Relaxed structures from a DFT study of interstitial C near the interface of Al2O3 on 4H-SiC(0001)

They can include metastable forms and reference structures, such as a clean host or a free molecule. Learned potentials proposed many of the starting structures, and made any amorphous part.

A periodic cell (Al50C76H4O81Si75, charge -1, net moment 1 μB), relaxed in HSE06:
286
Lattice="11.0974 0 0 -0.4268 11.0892 0 0.2194 0.2714 24.2736" pbc="T T T"
C 8.174 0.781 0.122
C 4.268 4.364 0.09
C 5.589 9.612 0.123
C 10.319 3.066 0.229
C 7.306 3.725 0.216
C 6.494 6.63 0.161
C 3.426 7.476 0.179
C 0.443 8.175 0.224
C 8.709 8.897 0.182
C 2.572 10.457 0.204
C 0.055 0.076 0.278
C 5.17 1.485 0.308
C 2.204 2.309 0.359
C 1.291 5.209 0.371
C 9.458 5.957 0.432
Si 4.724 6.11 0.621
Si 6.931 8.389 0.687
Si 6.48 0.239 0.799
Si 8.599 2.506 0.803
Si 5.595 3.239 0.835
Si 3.898 9.199 0.796
Si 9.002 10.662 0.845
Si 0.453 1.822 0.892
Si 7.72 5.435 0.9
Si 1.72 6.987 0.871
Si 0.873 9.879 0.879
Si 3.482 1.042 0.966
Si 2.641 4.026 0.993
Si 9.909 7.679 0.995
Si 10.706 4.722 1.066
C 4.709 6.118 2.468
C 6.957 8.446 2.574
C 3.869 9.218 2.648
C 6.467 0.276 2.721
C 8.593 2.511 2.732
C 5.594 3.25 2.743
C 9.026 10.654 2.747
C 3.466 1.037 2.814
C 0.487 1.792 2.783
C 2.619 4.011 2.841
C 7.717 5.468 2.788
C 1.764 6.957 2.777
C 9.874 7.695 2.847
C 0.92 9.908 2.774
C 10.715 4.732 2.894
Si 5.189 7.884 2.929
Si 1.754 0.542 3.418
Si 9.865 1.291 3.396
Si 6.881 2.014 3.367
Si 3.907 2.773 3.434
Si 8.984 4.232 3.439
Si 5.986 5.007 3.374
Si 3.089 5.762 3.411
Si 8.13 7.206 3.404
Si 2.222 8.677 3.408
Si 10.304 9.428 3.418
Si 7.312 10.134 3.357
Si 4.339 10.877 3.393
Si 0.914 3.502 3.466
Si 0.067 6.473 3.467
C 5.052 7.434 4.572
C 1.754 0.545 5.31
C 9.866 1.294 5.299
C 6.876 2.007 5.279
C 3.893 2.766 5.322
C 0.903 3.494 5.342
C 8.999 4.244 5.324
C 6.013 4.957 5.299
C 3.018 5.706 5.327
C 0.054 6.473 5.344
C 8.128 7.225 5.313
C 2.217 8.687 5.318
C 10.304 9.431 5.31
C 7.322 10.15 5.272
C 4.312 10.903 5.295
C 5.195 8.06 5.833
Si 6.455 0.281 5.91
Si 3.463 1.044 5.929
Si 0.475 1.773 5.94
Si 8.571 2.516 5.927
Si 5.609 3.252 5.93
Si 10.716 4.738 5.946
Si 7.701 5.483 5.927
Si 4.74 6.227 5.935
Si 9.856 7.705 5.934
Si 0.918 9.906 5.939
Si 9.016 10.658 5.92
Si 2.611 3.999 5.952
Si 1.78 6.953 5.951
Si 6.927 8.487 6.064
Si 3.868 9.244 6.074
C 6.445 0.283 7.809
C 3.459 1.04 7.825
C 0.479 1.771 7.827
C 8.569 2.513 7.82
C 5.608 3.25 7.825
C 2.614 3.989 7.842
C 10.719 4.735 7.833
C 7.732 5.485 7.816
C 1.768 6.948 7.842
C 9.871 7.707 7.821
C 0.909 9.905 7.833
C 9.009 10.655 7.816
C 4.739 6.167 7.889
C 6.919 8.448 7.93
C 3.858 9.21 7.945
Si 8.138 0.783 8.445
Si 5.176 1.528 8.437
Si 10.282 3 8.437
Si 9.437 5.986 8.45
Si 10.72 11.131 8.442
Si 2.19 2.273 8.458
Si 7.308 3.774 8.458
Si 4.324 4.472 8.48
Si 1.336 5.221 8.465
Si 6.449 6.695 8.486
Si 3.477 7.433 8.484
Si 0.483 8.173 8.463
Si 8.606 8.934 8.499
Si 5.6 9.662 8.511
Si 2.591 10.43 8.516
C 8.115 0.777 10.348
C 5.174 1.54 10.315
C 10.268 2.985 10.319
C 9.459 6.001 10.326
C 10.724 11.117 10.328
C 2.192 2.277 10.373
C 7.322 3.793 10.379
C 4.325 4.463 10.376
C 1.332 5.203 10.375
C 6.47 6.691 10.381
C 3.458 7.436 10.39
C 0.489 8.162 10.364
C 8.593 8.939 10.368
C 5.588 9.651 10.417
C 2.595 10.436 10.413
Si 0.469 1.761 10.906
Si 8.553 2.501 10.9
Si 5.624 3.256 10.934
Si 10.692 4.723 10.942
Si 9 10.659 10.927
Si 6.402 0.292 11.004
Si 3.483 1.073 10.984
Si 2.622 3.996 10.965
Si 7.793 5.533 11.049
Si 4.762 6.203 10.97
Si 1.756 6.916 10.983
Si 9.868 7.718 10.985
Si 6.881 8.412 11.027
Si 3.87 9.163 10.985
Si 0.896 9.884 10.975
H 0.485 1.714 12.382
O 10.591 4.657 12.525
H 4.723 6.171 12.464
O 6.173 0.359 12.637
O 8.433 2.447 12.565
O 5.626 3.195 12.609
O 2.77 4.017 12.649
O 9.762 7.885 12.642
O 6.924 8.267 12.625
O 3.735 9.262 12.643
O 0.863 9.684 12.622
O 9.077 10.748 12.56
O 3.635 1.179 12.662
O 8.035 5.677 12.685
O 1.827 6.869 12.651
Al 4.234 10.846 13.489
Al 4.035 2.929 13.561
Al 9.346 4.126 13.645
Al 8.137 7.421 13.569
Al 2.011 8.497 13.684
Al 10.168 9.446 13.698
Al 9.563 1.061 13.755
Al 6.91 2.369 13.758
Al 2.548 5.436 13.929
O 10.318 2.635 14.135
O 10.466 11.131 14.429
O 7.959 1.039 14.612
O 7.742 3.775 14.602
O 8.708 8.908 14.627
O 2.709 10.158 14.619
O 5.138 1.975 14.654
O 3.936 4.415 14.734
O 2.873 7.099 14.735
O 0.478 8.788 14.796
O 2.005 1.675 14.907
Al 1.077 11.051 14.887
O 1.266 4.56 14.965
O 9.769 5.235 15.049
Al 0.694 2.813 15.054
O 7.633 6.825 15.245
O 5.133 10.493 15.156
Al 7.964 5.146 15.725
Al 6.677 11.198 15.782
Al 0.139 5.498 15.979
Al 3.81 9.629 16.078
Al 8.143 8.392 16.222
Al 4.734 1.381 16.251
Al 4.437 4.402 16.418
Al 2.837 7.174 16.489
O 10.938 2.413 16.632
O 0.973 6.899 16.628
Al 0.368 8.625 16.618
O 0.571 10.682 16.631
O 6.22 4.389 16.767
O 4.524 8.015 16.825
O 6.393 1.39 16.901
O 2.311 8.893 16.871
O 7.361 10.024 16.888
O 3.462 11.131 17.045
O 4.044 2.784 17.135
O 9.693 8.451 17.162
O 8.893 5.093 17.316
O 3.248 5.545 17.269
Al 0.216 0.965 17.55
O 0.342 4.716 17.635
Al 6.834 2.958 17.695
Al 10.025 3.589 17.748
O 7.28 7.46 17.71
Al 1.902 10.46 17.867
O 8.515 2.652 18.086
Al 5.619 7.789 18.208
O 1.826 1.124 18.365
Al 1.872 5.178 18.41
Al 8.649 6.514 18.353
O 9.628 11.252 18.513
Al 3.266 2.124 18.573
O 0.576 9.064 18.602
Al 7.118 10.325 18.671
O 5.532 9.501 18.866
Al 9.897 9.1 18.985
O 10.614 2.637 19.227
O 2.365 3.566 19.2
Al 9.135 1.479 19.391
O 6.155 3.468 19.361
O 9.827 7.257 19.43
O 2.65 10.048 19.387
O 7.364 0.822 19.541
O 4.599 1.197 19.456
O 5.355 6.465 19.512
O 8.174 9.302 19.592
Al 4.289 10.478 19.649
O 1.677 6.435 19.683
O 8.134 5.533 19.75
Al 1.765 8.407 19.815
Al 6.477 5.128 19.933
Al 0.993 2.847 20.104
Al 5.905 2.052 20.448
O 3.397 8.145 20.524
Al 9.427 6.29 20.918
O 10.208 9.761 20.864
O 1.489 1.373 21.019
Al 4.404 6.901 21.064
O 9.601 1.19 21.196
O 0.669 4.175 21.197
Al 1.501 5.798 21.429
Al 8.554 9.204 21.382
O 4.52 10.327 21.41
Al 11.131 0.283 21.489
O 1.353 9.021 21.506
O 4.382 2.532 21.579
O 3.407 5.461 21.577
O 11.015 6.811 21.745
O 8.295 7.423 21.693
O 7.183 2.34 21.79
O 6.459 5.151 21.76
O 5.726 7.88 21.831
O 7.298 10.362 21.949
O 9.238 4.695 22.012
Al 3.02 9.332 21.98
Al 2.941 1.433 22.108
Al 8.253 0.954 22.382
Al 5.773 9.604 22.442
Al 7.646 3.96 22.525
Al 6.9 6.789 22.526
Al 3.899 4.027 22.582
Al 0.035 8.458 22.572
Al 10.832 4.218 22.748
O 3.474 8.006 23.039
O 2.714 10.948 22.979
O 0.387 0.387 23.137
O 9.441 9.158 23.072
O 2.568 2.791 23.171
O 1.233 5.254 23.228
H 5.361 1.752 23.488
H 9.725 6.274 23.618

A periodic cell (Al50C76H4O81Si75, charge -1, net moment 1 μB), relaxed in HSE06:
286
Lattice="11.0974 0 0 -0.4268 11.0892 0 0.2194 0.2714 24.2736" pbc="T T T"
C 8.166 0.775 0.131
C 4.26 4.353 0.096
C 10.313 3.06 0.228
C 7.298 3.721 0.217
C 6.48 6.641 0.209
C 0.427 8.18 0.216
C 5.578 9.605 0.183
C 0.048 0.064 0.288
C 5.161 1.467 0.309
C 3.428 7.488 0.263
C 8.669 8.89 0.256
C 2.575 10.445 0.272
C 2.193 2.303 0.356
C 1.283 5.209 0.369
C 9.448 5.955 0.432
Si 4.719 6.101 0.659
Si 6.476 0.235 0.822
Si 8.594 2.502 0.804
Si 5.588 3.218 0.834
Si 6.88 8.386 0.801
Si 0.444 1.814 0.891
Si 7.712 5.429 0.907
Si 1.704 6.989 0.874
Si 3.919 9.19 0.91
Si 0.865 9.871 0.896
Si 8.995 10.661 0.862
Si 3.472 1.045 0.981
Si 2.625 4.017 0.995
Si 9.9 7.676 1.002
Si 10.698 4.72 1.062
C 4.634 5.755 2.462
C 6.478 0.268 2.739
C 8.595 2.51 2.733
C 5.606 3.146 2.738
C 6.952 8.495 2.712
C 3.44 1.071 2.823
C 0.467 1.774 2.781
C 2.543 3.951 2.839
C 7.698 5.461 2.785
C 1.765 6.954 2.772
C 3.869 9.304 2.771
C 0.914 9.901 2.786
C 9.044 10.673 2.758
C 10.702 4.73 2.89
C 9.866 7.69 2.854
Si 1.741 0.543 3.425
Si 9.867 1.297 3.403
Si 6.897 1.982 3.374
Si 3.887 2.779 3.435
Si 8.977 4.233 3.436
Si 6.01 4.86 3.369
Si 2.995 5.672 3.422
Si 8.125 7.2 3.425
Si 2.211 8.68 3.428
Si 10.3 9.428 3.426
Si 7.362 10.185 3.391
Si 4.319 10.972 3.422
Si 0.873 3.472 3.468
Si 0.06 6.471 3.465
C 4.796 6.664 3.546
Si 5.264 8.325 3.532
C 1.753 0.557 5.314
C 9.873 1.311 5.303
C 6.884 2.026 5.281
C 3.888 2.791 5.323
C 0.896 3.501 5.342
C 9.004 4.252 5.319
C 6.039 4.94 5.266
C 2.973 5.704 5.311
C 0.047 6.48 5.339
C 8.136 7.224 5.317
C 2.206 8.693 5.323
C 10.3 9.442 5.314
C 7.343 10.197 5.294
C 4.313 10.962 5.312
C 5.228 8.176 5.418
Si 4.755 6.31 5.58
Si 6.463 0.317 5.922
Si 3.458 1.077 5.937
Si 0.476 1.787 5.946
Si 8.576 2.53 5.929
Si 5.608 3.267 5.929
Si 10.715 4.747 5.944
Si 7.708 5.484 5.919
Si 1.763 6.961 5.948
Si 9.856 7.713 5.933
Si 0.914 9.918 5.939
Si 9.028 10.683 5.933
Si 2.603 4.013 5.955
Si 6.914 8.504 5.992
Si 3.891 9.258 5.994
C 4.754 6.256 7.735
C 6.448 0.313 7.811
C 3.46 1.065 7.823
C 0.485 1.791 7.831
C 8.574 2.533 7.819
C 5.611 3.28 7.813
C 2.614 4.014 7.835
C 10.718 4.752 7.829
C 7.733 5.502 7.802
C 1.762 6.967 7.832
C 9.869 7.723 7.813
C 0.911 9.921 7.827
C 9.016 10.677 7.82
C 6.9 8.468 7.859
C 3.877 9.219 7.869
Si 8.143 0.806 8.444
Si 5.175 1.559 8.43
Si 10.285 3.019 8.436
Si 7.311 3.796 8.448
Si 4.338 4.551 8.399
Si 9.435 6.002 8.441
Si 6.436 6.723 8.427
Si 3.489 7.454 8.427
Si 10.728 11.15 8.445
Si 2.196 2.298 8.458
Si 1.334 5.243 8.457
Si 0.482 8.191 8.454
Si 8.594 8.95 8.465
Si 5.601 9.683 8.479
Si 2.604 10.44 8.48
C 8.12 0.799 10.343
C 5.176 1.569 10.304
C 10.272 3.004 10.317
C 4.333 4.511 10.316
C 9.459 6.019 10.317
C 6.468 6.72 10.331
C 3.46 7.462 10.345
C 8.584 8.957 10.338
C 10.73 11.136 10.329
C 2.199 2.301 10.368
C 7.327 3.816 10.367
C 1.329 5.224 10.366
C 0.487 8.182 10.353
C 5.589 9.676 10.385
C 2.605 10.45 10.382
Si 0.475 1.783 10.904
Si 8.556 2.523 10.893
Si 5.623 3.291 10.904
Si 2.636 4.028 10.934
Si 10.69 4.743 10.939
Si 4.766 6.238 10.93
Si 9.001 10.674 10.912
Si 6.404 0.316 10.986
Si 3.489 1.09 10.968
Si 7.784 5.562 11.026
Si 1.762 6.939 10.959
Si 9.863 7.738 10.965
Si 6.877 8.432 10.997
Si 3.876 9.181 10.956
Si 0.905 9.901 10.962
H 0.493 1.736 12.38
H 4.733 6.205 12.423
O 10.576 4.669 12.522
O 9.075 10.75 12.547
O 6.178 0.379 12.622
O 3.639 1.186 12.649
O 8.439 2.461 12.56
O 5.624 3.217 12.583
O 2.797 4.043 12.621
O 1.839 6.891 12.628
O 9.752 7.906 12.623
O 6.914 8.292 12.597
O 3.749 9.275 12.614
O 0.878 9.701 12.61
O 8.002 5.719 12.66
Al 4.051 2.942 13.537
Al 8.115 7.43 13.547
Al 4.239 10.849 13.47
Al 9.356 4.1 13.647
Al 6.906 2.366 13.739
Al 2.013 8.5 13.666
Al 10.154 9.446 13.686
Al 9.56 1.053 13.752
Al 2.553 5.431 13.92
O 10.324 2.621 14.138
O 10.454 11.12 14.43
O 7.956 1.038 14.605
O 5.145 1.984 14.637
O 7.739 3.777 14.584
O 8.694 8.909 14.617
O 2.714 10.139 14.603
O 3.936 4.41 14.727
O 2.87 7.089 14.726
O 0.477 8.799 14.781
O 1.999 1.643 14.912
Al 1.068 11.019 14.879
O 1.27 4.541 14.955
O 9.771 5.217 15.047
Al 0.701 2.789 15.061
O 5.131 10.5 15.146
O 7.636 6.822 15.236
Al 7.969 5.141 15.711
Al 6.68 11.195 15.78
Al 0.144 5.48 15.971
Al 3.807 9.622 16.065
Al 4.733 1.373 16.231
Al 8.146 8.385 16.217
Al 4.433 4.388 16.414
Al 2.829 7.163 16.481
O 10.943 2.392 16.641
O 0.962 6.892 16.609
Al 0.365 8.621 16.605
O 0.567 10.661 16.634
O 6.215 4.376 16.767
O 4.521 8.01 16.821
O 6.39 1.386 16.894
O 2.302 8.881 16.855
O 7.356 10.017 16.891
O 3.456 11.124 17.028
O 4.037 2.768 17.127
O 9.696 8.456 17.156
O 8.885 5.069 17.311
O 3.242 5.534 17.264
Al 0.221 0.941 17.561
O 0.343 4.703 17.631
Al 6.835 2.949 17.697
O 7.282 7.449 17.709
Al 10.028 3.57 17.753
Al 1.909 10.438 17.862
O 8.516 2.634 18.094
Al 5.619 7.777 18.201
O 1.831 1.094 18.378
Al 1.874 5.158 18.414
Al 8.633 6.478 18.354
O 9.64 11.233 18.539
Al 3.271 2.099 18.569
O 0.573 9.053 18.627
Al 7.121 10.308 18.679
O 5.54 9.478 18.884
Al 9.892 9.059 18.986
O 10.617 2.622 19.239
O 2.366 3.542 19.199
Al 9.136 1.461 19.402
O 6.149 3.454 19.366
O 9.814 7.229 19.417
O 2.683 9.992 19.357
O 7.363 0.806 19.545
O 4.599 1.173 19.462
O 5.354 6.452 19.511
O 8.184 9.298 19.61
O 1.683 6.422 19.68
Al 4.3 10.455 19.674
O 8.128 5.505 19.754
Al 1.771 8.406 19.839
Al 6.471 5.112 19.946
Al 1 2.825 20.116
Al 5.901 2.037 20.455
O 3.375 8.116 20.598
Al 9.424 6.279 20.921
O 10.198 9.697 20.949
O 1.491 1.346 21.036
Al 4.418 6.877 21.062
O 9.596 1.152 21.206
O 0.672 4.165 21.197
Al 1.495 5.798 21.429
Al 8.513 9.185 21.414
O 4.504 10.312 21.436
Al 11.13 0.255 21.501
O 1.358 9.057 21.524
O 4.381 2.511 21.589
O 3.409 5.451 21.588
O 11.013 6.828 21.732
O 8.28 7.397 21.695
O 7.185 2.329 21.791
O 6.455 5.146 21.774
O 5.724 7.862 21.847
O 9.24 4.684 22.013
Al 3.016 9.32 22.04
O 7.255 10.348 21.969
Al 2.948 1.405 22.133
Al 8.24 0.933 22.393
Al 7.647 3.949 22.528
Al -0.011 8.503 22.549
Al 5.74 9.577 22.497
Al 3.894 4.011 22.589
Al 6.894 6.782 22.563
Al 10.833 4.208 22.748
O 2.74 10.935 23.04
O 0.386 0.327 23.147
O 3.534 8.06 23.128
O 9.357 9.13 23.127
O 2.556 2.778 23.167
O 1.222 5.256 23.225
H 5.35 1.71 23.491
H 9.721 6.28 23.618

A periodic cell (Al50C76H4O81Si75, charge -2), relaxed in HSE06:
286
Lattice="11.0974 0 0 -0.4268 11.0892 0 0.2194 0.2714 24.2736" pbc="T T T"
C 8.171 0.785 0.134
C 4.267 4.349 0.062
C 10.317 3.067 0.236
C 7.3 3.731 0.227
C 6.496 6.658 0.183
C 3.437 7.493 0.216
C 0.438 8.183 0.219
C 5.586 9.618 0.176
C 0.056 0.074 0.291
C 5.169 1.483 0.322
C 8.682 8.9 0.25
C 2.581 10.452 0.272
C 2.2 2.319 0.372
C 1.293 5.214 0.379
C 9.455 5.96 0.434
Si 4.723 6.105 0.62
Si 6.478 0.246 0.828
Si 8.594 2.513 0.815
Si 6.888 8.393 0.792
Si 0.453 1.824 0.903
Si 5.586 3.244 0.86
Si 7.708 5.444 0.911
Si 1.725 6.991 0.874
Si 3.927 9.188 0.899
Si 0.872 9.877 0.9
Si 9.002 10.668 0.864
Si 3.48 1.055 0.987
Si 2.654 4.043 1.02
Si 9.909 7.681 1.006
Si 10.706 4.728 1.073
C 4.6 5.711 2.347
C 6.482 0.273 2.742
C 8.592 2.512 2.74
C 6.951 8.496 2.702
C 3.447 1.064 2.829
C 0.466 1.773 2.79
C 5.607 3.17 2.764
C 7.698 5.475 2.784
C 1.768 6.96 2.766
C 3.885 9.283 2.76
C 0.922 9.902 2.788
C 9.044 10.672 2.76
C 2.547 3.954 2.866
C 10.702 4.73 2.898
C 9.871 7.692 2.856
Si 1.747 0.543 3.425
Si 9.865 1.297 3.405
Si 6.887 1.994 3.38
Si 3.892 2.783 3.442
Si 8.968 4.24 3.436
Si 5.967 4.958 3.355
Si 3.06 5.716 3.394
Si 8.121 7.201 3.42
Si 2.225 8.669 3.422
Si 10.306 9.427 3.425
Si 7.355 10.178 3.385
Si 4.327 10.954 3.415
Si 0.883 3.473 3.476
Si 0.072 6.471 3.462
C 4.81 6.594 3.539
Si 5.26 8.245 3.518
C 1.754 0.547 5.318
C 9.871 1.299 5.308
C 6.886 2.01 5.29
C 3.89 2.777 5.335
C 9.004 4.242 5.323
C 6.048 4.91 5.285
C 2.963 5.685 5.318
C 0.047 6.472 5.341
C 8.135 7.211 5.317
C 2.207 8.68 5.322
C 10.301 9.433 5.316
C 7.339 10.179 5.293
C 4.315 10.942 5.311
C 0.892 3.489 5.352
C 5.221 8.139 5.41
Si 4.753 6.272 5.541
Si 6.463 0.301 5.919
Si 3.462 1.064 5.935
Si 0.475 1.776 5.946
Si 8.575 2.521 5.928
Si 5.612 3.253 5.934
Si 10.714 4.737 5.942
Si 7.701 5.468 5.919
Si 1.77 6.941 5.944
Si 9.855 7.701 5.928
Si 0.917 9.905 5.935
Si 9.024 10.67 5.929
Si 2.602 4.004 5.956
Si 6.906 8.482 5.984
Si 3.894 9.234 5.985
C 6.447 0.298 7.814
C 3.46 1.05 7.827
C 0.483 1.778 7.835
C 8.574 2.522 7.823
C 5.609 3.263 7.825
C 2.614 3.999 7.844
C 10.718 4.742 7.833
C 7.735 5.492 7.809
C 4.753 6.24 7.76
C 1.762 6.957 7.836
C 9.868 7.712 7.815
C 0.911 9.909 7.829
C 9.014 10.665 7.821
C 6.896 8.453 7.859
C 3.878 9.203 7.869
Si 8.141 0.794 8.442
Si 5.174 1.546 8.433
Si 10.285 3.009 8.435
Si 7.309 3.785 8.449
Si 4.338 4.538 8.403
Si 9.435 5.992 8.441
Si 6.432 6.708 8.43
Si 3.491 7.437 8.428
Si 10.727 11.137 8.442
Si 2.196 2.285 8.459
Si 1.336 5.231 8.455
Si 0.482 8.179 8.453
Si 8.59 8.937 8.462
Si 5.599 9.668 8.477
Si 2.605 10.425 8.477
C 8.118 0.788 10.345
C 5.176 1.555 10.31
C 10.271 2.994 10.32
C 4.332 4.497 10.326
C 9.46 6.01 10.321
C 6.47 6.708 10.341
C 8.582 8.946 10.339
C 10.728 11.125 10.329
C 2.197 2.288 10.374
C 7.327 3.805 10.372
C 1.33 5.214 10.37
C 3.458 7.451 10.352
C 0.486 8.172 10.356
C 5.587 9.662 10.39
C 2.604 10.438 10.385
Si 0.473 1.771 10.904
Si 8.555 2.512 10.892
Si 5.622 3.279 10.906
Si 2.635 4.016 10.936
Si 10.693 4.734 10.938
Si 4.765 6.225 10.931
Si 8.999 10.664 10.91
Si 6.402 0.302 10.988
Si 3.488 1.078 10.97
Si 7.787 5.55 11.028
Si 1.761 6.928 10.961
Si 9.863 7.729 10.965
Si 6.877 8.419 10.999
Si 3.873 9.168 10.958
Si 0.904 9.891 10.96
H 0.485 1.721 12.381
H 4.728 6.193 12.427
O 10.585 4.664 12.523
O 9.073 10.745 12.548
O 6.175 0.363 12.625
O 8.437 2.451 12.562
O 5.625 3.208 12.589
O 2.793 4.034 12.627
O 1.837 6.882 12.634
O 9.753 7.901 12.626
O 6.917 8.28 12.602
O 3.741 9.264 12.62
O 0.875 9.697 12.611
O 3.638 1.178 12.653
O 8.017 5.701 12.668
Al 4.047 2.94 13.539
Al 8.122 7.426 13.549
Al 4.236 10.842 13.47
Al 9.35 4.115 13.641
Al 9.556 1.06 13.743
Al 6.905 2.37 13.742
Al 2.017 8.503 13.663
Al 10.153 9.45 13.682
Al 2.551 5.435 13.916
O 10.316 2.629 14.138
O 10.45 11.127 14.427
O 7.953 1.04 14.606
O 5.142 1.987 14.644
O 7.738 3.78 14.588
O 8.698 8.907 14.619
O 2.713 10.144 14.605
O 3.934 4.413 14.729
O 2.871 7.094 14.728
O 0.478 8.809 14.784
O 1.992 1.648 14.909
Al 1.064 11.022 14.877
O 1.268 4.547 14.956
O 9.77 5.227 15.044
Al 0.694 2.796 15.056
O 5.132 10.496 15.146
O 7.632 6.823 15.237
Al 7.969 5.144 15.714
Al 6.674 11.2 15.781
Al 0.142 5.487 15.972
Al 3.807 9.626 16.068
Al 4.729 1.383 16.238
Al 8.142 8.39 16.218
Al 4.431 4.395 16.416
Al 2.828 7.17 16.483
O 10.939 2.405 16.639
O 0.96 6.901 16.606
Al 0.361 8.629 16.61
O 0.563 10.671 16.633
O 6.212 4.379 16.77
O 4.518 8.013 16.825
O 6.387 1.393 16.895
O 2.303 8.889 16.859
O 7.356 10.024 16.887
O 3.454 11.13 17.025
O 4.031 2.778 17.132
O 9.692 8.461 17.157
O 8.889 5.083 17.308
O 3.238 5.54 17.266
Al 0.217 0.955 17.558
O 0.342 4.713 17.632
Al 6.828 2.954 17.708
O 7.277 7.455 17.708
Al 10.026 3.583 17.755
Al 1.905 10.452 17.86
O 8.513 2.65 18.094
Al 5.614 7.784 18.213
O 1.829 1.109 18.367
Al 1.871 5.169 18.422
Al 8.633 6.492 18.355
O 9.634 11.249 18.529
Al 3.266 2.112 18.577
O 0.572 9.059 18.617
Al 7.121 10.318 18.677
O 5.536 9.493 18.873
Al 9.893 9.071 18.995
O 10.615 2.634 19.237
O 2.359 3.553 19.203
Al 9.131 1.472 19.403
O 6.141 3.467 19.372
O 9.82 7.236 19.416
O 2.669 10.025 19.364
O 7.367 0.815 19.534
O 4.603 1.185 19.451
O 5.352 6.465 19.518
O 8.179 9.301 19.603
O 8.129 5.512 19.747
O 1.677 6.433 19.683
Al 4.296 10.466 19.671
Al 1.77 8.413 19.833
Al 6.47 5.127 19.953
Al 0.991 2.84 20.124
Al 5.882 2.055 20.469
O 3.388 8.141 20.559
Al 9.427 6.283 20.922
O 10.195 9.727 20.918
O 1.483 1.357 21.03
Al 4.408 6.902 21.084
O 9.592 1.173 21.206
O 0.665 4.178 21.201
Al 1.495 5.805 21.439
Al 8.523 9.199 21.412
O 4.511 10.33 21.428
Al 11.122 0.27 21.505
O 1.354 9.052 21.515
O 4.359 2.514 21.58
O 3.4 5.462 21.58
O 11.014 6.832 21.734
O 8.288 7.414 21.676
O 7.175 2.342 21.792
O 6.463 5.163 21.772
O 5.733 7.883 21.835
O 9.238 4.694 22.014
Al 3.014 9.343 22.021
O 7.265 10.364 21.962
Al 2.928 1.413 22.145
Al 8.238 0.95 22.401
Al 7.639 3.964 22.543
Al 5.748 9.594 22.495
Al 3.875 4.014 22.59
Al 6.906 6.804 22.553
Al 0.006 8.494 22.57
Al 10.831 4.222 22.763
O 2.736 10.94 23.032
O 0.393 0.345 23.146
O 3.518 8.056 23.077
O 9.376 9.139 23.116
O 2.542 2.784 23.174
O 1.229 5.262 23.23
H 5.358 1.735 23.503
H 9.729 6.285 23.621
